Calculated properties

Q: What does DFT-r2SCAN give for ThCr2Si2-type LaPd2As2?
A: The La 5d orbital occupancy per atom is 2.1, the barycentre of the filled part of the La 5d band referenced to the Fermi energy is -2.87 eV, the La 4f orbital occupancy per atom is 0.2, the barycentre of the filled part of the La 4f band referenced to the Fermi energy is -1.94 eV, the Pd 4d orbital occupancy per atom is 9.3 and the barycentre of the filled part of the Pd 4d band referenced to the Fermi energy is -3.34 eV.

Q: What does DFT-r2SCAN give for Dy3Ga5O12 (space group Ia-3d)?
A: The density of states effective mass for electrons is 0.33 m_e, the conduction band effective density of states N_c at room temperature is 4.8e+18 per cm³, the energy separation to the next conduction band is 1.19 eV, the m_h* is 5.5 m_e, the hole density-of-states effective mass is 11 m_e and the valence-band effective DOS at room temperature is 9.5e+20 per cm³.